formula; case; theory; remark; electric quadrupole coupling constant C_Q of the O-17 nucleus [MHz]
low-density a-InGaZnO4 (ρ = 5.24 g/cm³); "O atom (bonded to 1 In, 1 Ga and 1 Zn; 3.38 Å from the defect) at an O vacancy (charge 0; the missing O was bonded to 2 In and 2 Zn; nearest metals In at 1.5 Å, Zn at 2.3 Å, In at 2.3 Å, Zn at 3.3 Å and Ga at 3.4 Å)"; LAK on r2SCAN geometries; "such values missed their lab check; a learned potential made the glass"; 5.55